Calculated properties

GFN1-xTB (tight binding) gives In₅AsAlP₇ (R3m, #160) an average volume per atom of 24.7 A^3/atom.